r2SCAN with semicore states predicts that a Zn atom (bonded to 4 O at 1.94 to 2.07 Å) in amorphous InGaZnO4 of low density (5.53 g/cm³) (defect-free, quenched sample 5) (remark: such values missed their lab check; a learned potential made the glass) has a ⁶⁷Zn quadrupolar coupling constant C_Q of 21.2 MHz.